First-principles data

Compound	Symmetry	Theory	Result
Y<sub>4</sub>InAlO	Cmcm, orthorhombic	r²SCAN	second-order elastic constant C<sub>11</sub> 157 GPa; second-order elastic constant C<sub>12</sub> 37.1 GPa; second-order elastic constant C<sub>13</sub> 34.3 GPa; second-order elastic constant C<sub>22</sub> 110 GPa; second-order elastic constant C<sub>23</sub> 36.6 GPa; second-order elastic constant C<sub>33</sub> 157 GPa
Ga<sub>2</sub>AlCrS<sub>6</sub>	C2/c, monoclinic	r²SCAN	second-order elastic constant C<sub>11</sub> 140 GPa; second-order elastic constant C<sub>12</sub> 46.6 GPa; second-order elastic constant C<sub>13</sub> 51.4 GPa; second-order elastic constant C<sub>22</sub> 154 GPa; second-order elastic constant C<sub>23</sub> 57.9 GPa; second-order elastic constant C<sub>33</sub> 159 GPa
MnGaAl<sub>2</sub>	I4/mmm, tetragonal	r²SCAN	second-order elastic constant C<sub>11</sub> 167 GPa; second-order elastic constant C<sub>12</sub> 72.4 GPa; second-order elastic constant C<sub>13</sub> 29.5 GPa; second-order elastic constant C<sub>33</sub> 182 GPa; second-order elastic constant C<sub>44</sub> 44.4 GPa; second-order elastic constant C<sub>66</sub> 62.3 GPa
Ca(BF4)2	C2/c	r²SCAN	second-order elastic constant C<sub>44</sub> 1.7 GPa; second-order elastic constant C<sub>55</sub> 10.6 GPa; second-order elastic constant C<sub>66</sub> 13.5 GPa; second-order elastic constant C<sub>15</sub> -3.2 GPa; second-order elastic constant C<sub>25</sub> -1.3 GPa; second-order elastic constant C<sub>35</sub> -5.6 GPa
Sc<sub>2</sub>RuGaC	P4/mmm, tetragonal	r²SCAN	second-order elastic constant C<sub>11</sub> 259 GPa; second-order elastic constant C<sub>12</sub> 32.6 GPa; second-order elastic constant C<sub>13</sub> 76.9 GPa; second-order elastic constant C<sub>33</sub> 420 GPa; second-order elastic constant C<sub>44</sub> 61.5 GPa; second-order elastic constant C<sub>66</sub> 43.9 GPa
BaSrZnP2	Cmc21	r2SCAN+rVV10	second-order elastic constant C<sub>44</sub> 25.8 GPa; second-order elastic constant C<sub>55</sub> 38.7 GPa; second-order elastic constant C<sub>66</sub> 40.8 GPa
FePd<sub>2</sub>Au	P4/mmm, tetragonal	r²SCAN	second-order elastic constant C<sub>11</sub> 219 GPa; second-order elastic constant C<sub>12</sub> 127 GPa; second-order elastic constant C<sub>13</sub> 159 GPa; second-order elastic constant C<sub>33</sub> 196 GPa; second-order elastic constant C<sub>44</sub> 75.8 GPa; second-order elastic constant C<sub>66</sub> 50.9 GPa
Ba2Cd3Bi4	Cmce	r2SCAN+rVV10	second-order elastic constant C<sub>11</sub> 74.1 GPa; second-order elastic constant C<sub>12</sub> 24.7 GPa; second-order elastic constant C<sub>13</sub> 24.8 GPa; second-order elastic constant C<sub>22</sub> 69.6 GPa; second-order elastic constant C<sub>23</sub> 29.0 GPa; second-order elastic constant C<sub>33</sub> 71.8 GPa
Ba<sub>2</sub>MgFe<sub>2</sub>B<sub>2</sub>P<sub>4</sub>O<sub>18</sub>	P1, triclinic	r2SCAN+U	second-order elastic constant C<sub>45</sub> -3.4 GPa; second-order elastic constant C<sub>46</sub> -10.1 GPa; second-order elastic constant C<sub>56</sub> -4.4 GPa
C<sub>10</sub>H<sub>8</sub>CdN<sub>6</sub>Se<sub>2</sub>	P2<sub>1</sub>/c, monoclinic	r2SCAN+rVV10	second-order elastic constant C<sub>46</sub> -2.3 GPa
Ag<sub>2</sub>MgTiSe<sub>4</sub>	I-4, tetragonal	r2SCAN+rVV10	second-order elastic constant C<sub>11</sub> 66.4 GPa; second-order elastic constant C<sub>12</sub> 50.1 GPa; second-order elastic constant C<sub>13</sub> 49.5 GPa; second-order elastic constant C<sub>33</sub> 60.6 GPa; second-order elastic constant C<sub>44</sub> 10.7 GPa; second-order elastic constant C<sub>66</sub> 12.7 GPa
LuPtSn	P-62m	r²SCAN	second-order elastic constant C<sub>11</sub> 214 GPa; second-order elastic constant C<sub>12</sub> 85.9 GPa; second-order elastic constant C<sub>13</sub> 94.5 GPa; second-order elastic constant C<sub>33</sub> 166 GPa; second-order elastic constant C<sub>44</sub> 71.9 GPa
HfRhPdPt	Pmmm, orthorhombic	r²SCAN	second-order elastic constant C<sub>11</sub> 333 GPa; second-order elastic constant C<sub>12</sub> 173 GPa; second-order elastic constant C<sub>13</sub> 184 GPa; second-order elastic constant C<sub>22</sub> 322 GPa; second-order elastic constant C<sub>23</sub> 179 GPa; second-order elastic constant C<sub>33</sub> 330 GPa
CaRh<sub>3</sub>Sn<sub>2</sub>	P6mm, hexagonal	r²SCAN	second-order elastic constant C<sub>11</sub> 180 GPa; second-order elastic constant C<sub>12</sub> 64.0 GPa; second-order elastic constant C<sub>13</sub> 88.6 GPa; second-order elastic constant C<sub>33</sub> 242 GPa; second-order elastic constant C<sub>44</sub> 66.7 GPa
TiW	Amm2, orthorhombic	r²SCAN	second-order elastic constant C<sub>44</sub> 82.0 GPa; second-order elastic constant C<sub>55</sub> 78.8 GPa; second-order elastic constant C<sub>66</sub> 66.1 GPa
CrSn<sub>2</sub>F<sub>6</sub>	P-1, triclinic	r2SCAN+U+rVV10	second-order elastic constant C<sub>24</sub> -3.6 GPa; second-order elastic constant C<sub>25</sub> 3.0 GPa; second-order elastic constant C<sub>26</sub> -4.0 GPa; second-order elastic constant C<sub>34</sub> -6.1 GPa; second-order elastic constant C<sub>35</sub> -3.9 GPa; second-order elastic constant C<sub>36</sub> -0.8 GPa
Y<sub>2</sub>C<sub>2</sub>S	C2/c, monoclinic	r²SCAN	second-order elastic constant C<sub>44</sub> 51.0 GPa; second-order elastic constant C<sub>55</sub> 62.9 GPa; second-order elastic constant C<sub>66</sub> 75.3 GPa; second-order elastic constant C<sub>15</sub> 3.7 GPa; second-order elastic constant C<sub>25</sub> -14.7 GPa; second-order elastic constant C<sub>35</sub> 20.1 GPa
VFe6Si5	Immm	r²SCAN	second-order elastic constant C<sub>11</sub> 451 GPa; second-order elastic constant C<sub>12</sub> 139 GPa; second-order elastic constant C<sub>13</sub> 141 GPa; second-order elastic constant C<sub>22</sub> 492 GPa; second-order elastic constant C<sub>23</sub> 139 GPa; second-order elastic constant C<sub>33</sub> 436 GPa
GaSn<sub>2</sub>Bi	I-42d, tetragonal	r2SCAN+rVV10	second-order elastic constant C<sub>11</sub> 63.8 GPa; second-order elastic constant C<sub>12</sub> 34.6 GPa; second-order elastic constant C<sub>13</sub> 33.6 GPa; second-order elastic constant C<sub>33</sub> 65.3 GPa; second-order elastic constant C<sub>44</sub> 27.9 GPa; second-order elastic constant C<sub>66</sub> 28.4 GPa
C<sub>3</sub>H<sub>3</sub>NO<sub>2</sub>S<sub>2</sub>	P2<sub>1</sub>/c, monoclinic	r2SCAN+rVV10	second-order elastic constant C<sub>44</sub> 12.9 GPa; second-order elastic constant C<sub>55</sub> 5.1 GPa; second-order elastic constant C<sub>66</sub> 6.6 GPa; second-order elastic constant C<sub>15</sub> 0.1 GPa; second-order elastic constant C<sub>25</sub> -3.0 GPa; second-order elastic constant C<sub>35</sub> 10.0 GPa
P2Se3	P21/c	r2SCAN+rVV10	second-order elastic constant C<sub>46</sub> 1.7 GPa
ZrCrB	P4/nmm, tetragonal	r²SCAN	second-order elastic constant C<sub>11</sub> 232 GPa; second-order elastic constant C<sub>12</sub> 183 GPa; second-order elastic constant C<sub>13</sub> 104 GPa; second-order elastic constant C<sub>33</sub> 327 GPa; second-order elastic constant C<sub>44</sub> 151 GPa; second-order elastic constant C<sub>66</sub> 133 GPa
NaEuS<sub>2</sub>	R-3m, rhombohedral	r²SCAN	second-order elastic constant C<sub>11</sub> 91.7 GPa; second-order elastic constant C<sub>12</sub> 24.8 GPa; second-order elastic constant C<sub>13</sub> 24.4 GPa; second-order elastic constant C<sub>33</sub> 55.9 GPa; second-order elastic constant C<sub>44</sub> 23.6 GPa; second-order elastic constant C<sub>14</sub> 4.5 GPa
spinel iron indium sulfide	-	r²SCAN	second-order elastic constant C<sub>11</sub> 101 GPa; second-order elastic constant C<sub>12</sub> 64.9 GPa; second-order elastic constant C<sub>44</sub> 42.5 GPa